DFT results

zinc blende cadmium sulfide (space group F-43m), +4.5% shear strain between [110] and [001] by r²SCAN -> mean distance to the nearest neighbour 2.543 Å, shortest distance from S to its first shell of neighbours 2.543 Å, longest distance from S to its first shell of neighbours 2.555 Å